| formula | space group | method | result |
|---|---|---|---|
| La2Pd3PtIn2 | P3m1, No. 156 | r2SCAN | shortest Pd–In distance 2.77 Å; shortest Pt–In distance 2.78 Å; shortest La–Pd distance 3.05 Å |
| ScMo2Al | F-43m | r2SCAN | volume-normalised absorption cross-section of a small spherical particle in water over 400–700 nm 11 μm²/μm³; volume-normalised absorption cross-section of a small spherical particle in water over 700–1350 nm 4.1 μm²/μm³ |
| GdRuSi | P4/nmm, No. 129 | r2SCAN | 11 component of the elastic stiffness tensor in Voigt notation 217 GPa; 12 component of the elastic stiffness tensor in Voigt notation 78.6 GPa; 13 component of the elastic stiffness tensor in Voigt notation 56.9 GPa; 33 component of the elastic stiffness tensor in Voigt notation 123 GPa; 44 component of the elastic stiffness tensor in Voigt notation 44.9 GPa; 66 component of the elastic stiffness tensor in Voigt notation 109 GPa |
| BaGaSnH | P3m1 | r2SCAN | Sn 5s orbital occupancy per atom 1.4; centroid of the occupied Sn 5s PDOS (E_VBM = 0) -7.14 eV; Sn 5p orbital occupancy per atom 3.3; centroid of the occupied Sn 5p PDOS (E_VBM = 0) -1.78 eV; H 1s orbital occupancy per atom 1.2; centroid of the occupied H 1s PDOS (E_VBM = 0) -4.56 eV |
| Zr3TaCo8 | R3m, No. 160 | r2SCAN | saturation magnetic polarisation Js 0.65 T; Fermi-level spin polarization 39 % |
| Mn2Ge | P63/mmc, No. 194 | r2SCAN | volume per atom 14 Å³ per atom |
| TaMnNiPt | Pmmm, No. 47 | r2SCAN | Ta 5d orbital occupancy per atom 4.1; centroid of the occupied Ta 5d PDOS (EF = 0) -3.36 eV; Mn 3d orbital occupancy per atom 5.8; centroid of the occupied Mn 3d PDOS (EF = 0) -2.53 eV; Ni 3d orbital occupancy per atom 8.8; centroid of the occupied Ni 3d PDOS (EF = 0) -2.32 eV |
| MnMoF6 | R-3, No. 148 | r²SCAN+U | saturation magnetic polarisation Js 0.31 T |
| TlGeBrF6 | P1, No. 1 | r2SCAN | computed band-gap energy 1.3 eV |
| Y6RhZn5 | Cmmm | r2SCAN | Drude plasma energy ħΩ_p 3.29 eV; square root of the mean-square Fermi velocity 3.77 ×10⁵ m/s; figure of merit ρ0λ 18.0 ×10⁻¹⁶ Ω m²; minimum plasma frequency 2.92 eV; maximum plasma frequency 3.85 eV; electrical resistivity times electron mean free path (ρ·λ) for transport along the best axis 13.7 ×10⁻¹⁶ Ω m² |
| KTl2LaCl6 | P21/c, No. 14 | r²SCAN+rVV10 | Bader partial charge averaged over K sites 0.86 e; Bader partial charge averaged over Tl sites 0.76 e; Bader partial charge averaged over La sites 2.11 e; Bader partial charge averaged over Cl sites -0.75 e |
| RbAgMnSe2 | Cmme, No. 67 | r²SCAN+rVV10 | electron DOS mass mde 0.82 mₑ; effective conduction band density of states (300 K) 1.9e+19 cm^-3; splitting between the lowest CB and the next like-spin CB 0.06 eV; effective mass (holes) 2.0 mₑ; m*_DOS,h 4.0 mₑ; hole effective density of states (Nv) at 300 K 2e+20 cm^-3 |